DFT results

1. LaPt2ZnGa2 [P-3m1]: r²SCAN hyperbolic spectral bandwidth Δ(ħω) 0.07 eV, average interband ε₂ between 800 and 2500 nm 26
2. YNiGa3Al [Cmcm]: r²SCAN hyperbolic spectral bandwidth Δ(ħω) 0.00 eV, average interband ε₂ between 800 and 2500 nm 43
3. CaAl [I4/mmm]: r²SCAN hyperbolic spectral bandwidth Δ(ħω) 0.00 eV, average interband ε₂ between 800 and 2500 nm 29
4. Ca4InAl [C2/c]: r²SCAN hyperbolic spectral bandwidth Δ(ħω) 0.07 eV, average interband ε₂ between 800 and 2500 nm 39
5. SmAuPb [P63/mmc]: r²SCAN hyperbolic spectral bandwidth Δ(ħω) 0.01 eV, average interband ε₂ between 800 and 2500 nm 41
6. Ti4ZnSbN2 [P-6m2]: r²SCAN hyperbolic spectral bandwidth Δ(ħω) 0.00 eV, average interband ε₂ between 800 and 2500 nm 44
7. Sr2Pd2Zn [Immm]: r²SCAN hyperbolic spectral bandwidth Δ(ħω) 0.00 eV, average interband ε₂ between 800 and 2500 nm 23
8. LaIn3 [I4/mmm]: r²SCAN hyperbolic spectral bandwidth Δ(ħω) 0.00 eV, average interband ε₂ between 800 and 2500 nm 51